Simulation summary

mBEEF predicts that a Va<sub>Te</sub><sup>×</sup> center (site 1 of 4) in ordered In<sub>0.8</sub>Ga<sub>0.2</sub>Te<sub>0.8</sub>Se<sub>0.2</sub> (#44) (30-atom simulation cell) has an average DOS within approximately ±0.4 eV of the Fermi level of 0.379 states/eV per atom.
DFT-HSE06 gives fcc Ir (Fm-3m) an average DOS within approximately ±0.4 eV of the Fermi level of 0.658 states/eV per atom.
sX-LDA predicts that HfZrIr6B (F-43m) has an average DOS within approximately ±0.4 eV of the Fermi level of 0.377 states/eV per atom.
DFT-HSE06 predicts that a Be<sub>Si</sub> center in TaSi<sub>2</sub> (#153) (1 in every 18 substituted) has an average DOS within approximately ±0.4 eV of the Fermi level of 0.224 states/eV per atom.
r2SCAN+rVV10+SOC gives Cl substituting for O in Sc2Ti2Sn2O (I4/mmm) (1 in 5) an average DOS within approximately ±0.4 eV of the Fermi level of 0.795 states/eV per atom.
DFT-PBEsol gives an I<sub>Te</sub> center in MgPd<sub>5</sub>Te (#123) (1 in every 4 substituted) an average DOS within approximately ±0.4 eV of the Fermi level of 0.324 states/eV per atom.
r2SCAN+rVV10 gives Rh<sub>5</sub>GaS<sub>8</sub> (#22) an average DOS within approximately ±0.4 eV of the Fermi level of 0.312 states/eV per atom.
HSE12s gives a Va<sub>Ag</sub><sup>×</sup> center (next to 11 Ag and 1 Sc) in ScAg<sub>8</sub> (#139) (27-atom simulation cell) an average DOS within approximately ±0.4 eV of the Fermi level of 0.374 states/eV per atom.
DFT-r2SCAN gives Nb<sub>3</sub>B<sub>4</sub> (#12) an average DOS within approximately ±0.4 eV of the Fermi level of 0.287 states/eV per atom.
HSE12s gives VWRh6 (P-6m2) an average DOS within approximately ±0.4 eV of the Fermi level of 0.549 states/eV per atom.
DFT-PBEsol predicts that a Va<sub>Bi</sub><sup>×</sup> center in BiTeS<sub>2</sub>O (#129) (40-atom simulation cell) has an average DOS within approximately ±0.4 eV of the Fermi level of 0.254 states/eV per atom.
HSE12s predicts that TiMo3Te8 (P-6m2) has an average DOS within approximately ±0.4 eV of the Fermi level of 0.121 states/eV per atom.
DFT-PBEsol predicts that a B<sub>C</sub> center in Ti<sub>4</sub>ZnGeC<sub>2</sub> (#187) (1 in every 8 substituted) has an average DOS within approximately ±0.4 eV of the Fermi level of 0.540 states/eV per atom.
DFT-r2SCAN gives Cd substituting for Ta in D022 TaPd3 (I4/mmm) (1 in 9) an average DOS within approximately ±0.4 eV of the Fermi level of 0.397 states/eV per atom.
r2SCAN+SOC predicts that a Hf<sub>Al</sub> center in B2 CoAl (#221) (1 in every 16 substituted) has an average DOS within approximately ±0.4 eV of the Fermi level of 0.511 states/eV per atom.
DFT-PBEsol predicts that a Va<sub>Ta</sub><sup>×</sup> center in ScTaAl<sub>4</sub> (#216) (24-atom simulation cell) (remark: doubtful) has an average DOS within approximately ±0.4 eV of the Fermi level of 0.298 states/eV per atom.
r2SCAN+rVV10 gives a Ni<sub>Pt</sub> center (site 1 of 5) in Pt<sub>12</sub>InSn<sub>3</sub> (#123) (1 in every 24 substituted) an average DOS within approximately ±0.4 eV of the Fermi level of 0.424 states/eV per atom.
DFT-PBEsol gives a Va<sub>Rh</sub><sup>×</sup> center in Ti<sub>2</sub>RhSi<sub>2</sub> (#127) (30-atom simulation cell) an average DOS within approximately ±0.4 eV of the Fermi level of 0.629 states/eV per atom.
DFT-PBEsol predicts that a H<sub>i</sub><sup>×</sup> center in YbAl<sub>2</sub>Si<sub>2</sub> (#164) (30-atom simulation cell) (remark: doubtful: the average over energy may be far from the value at the Fermi level itself, and can even change the other way) has an average DOS within approximately ±0.4 eV of the Fermi level of 1.972 states/eV per atom.
rev-vdW-DF2 predicts that a Ga<sub>In</sub> center (5-fold site) in Ba<sub>2</sub>Au<sub>4</sub>In<sub>3</sub>Sb (#21) (1 in every 9 substituted) has an average DOS within approximately ±0.4 eV of the Fermi level of 0.515 states/eV per atom.
BEEF-vdW gives As substituting for In in PdIn (Pm-3m) (1 in 16) an average DOS within approximately ±0.4 eV of the Fermi level of 0.339 states/eV per atom.
mBEEF gives Y<sub>4</sub>AuAg<sub>3</sub> (#123) an average DOS within approximately ±0.4 eV of the Fermi level of 0.644 states/eV per atom.
rev-vdW-DF2 gives a Cd<sub>i</sub><sup>×</sup> center in CdPd<sub>3</sub>O<sub>4</sub> (#223) (32-atom simulation cell) an average DOS within approximately ±0.4 eV of the Fermi level of 0.263 states/eV per atom.
DFT-PBEsol predicts that a Re<sub>Fe</sub> center (next to 8 Fe) in gupeiite (Fe<sub>3</sub>Si) (1 in every 24 substituted) has an average DOS within approximately ±0.4 eV of the Fermi level of 0.843 states/eV per atom, a spin polarization near the Fermi level of 31.51 %, a total magnetic moment per cell of 31.39 Bohr magnetons and a largest on-site spin moment of 2.557 Bohr magnetons.
DFT-r2SCAN gives a neutral La vacancy in La3TlC (Pm-3m) (35-atom cell) an average DOS within approximately ±0.4 eV of the Fermi level of 0.700 states/eV per atom.
r2SCAN+rVV10 gives Hf<sub>6</sub>ZrN<sub>7</sub> (#12) an average DOS within approximately ±0.4 eV of the Fermi level of 0.302 states/eV per atom.
DFT-r2SCAN gives a P<sub>Zn</sub><sup>×</sup> center in Pd<sub>5</sub>ZnP (#123) (28-atom simulation cell) an average DOS within approximately ±0.4 eV of the Fermi level of 0.316 states/eV per atom.
DFT-PBEsol predicts that W substituting for Ru in RuB (P-6m2) (1 in 18) has an average DOS within approximately ±0.4 eV of the Fermi level of 0.334 states/eV per atom.
r2SCAN+rVV10+SOC gives LiLaGe2 (Pnma) an average DOS within approximately ±0.4 eV of the Fermi level of 0.256 states/eV per atom.
OFR2 gives In<sub>3</sub>N<sub>2</sub>As (#156) an average DOS within approximately ±0.4 eV of the Fermi level of 0.141 states/eV per atom.
DFT-PBEsol gives Si4C3Ge (Pmm2) an average DOS within approximately ±0.4 eV of the Fermi level of 0.114 states/eV per atom.
HSE12 gives Mg<sub>6</sub>Rh<sub>2</sub>Pt (#164) an average DOS within approximately ±0.4 eV of the Fermi level of 0.205 states/eV per atom.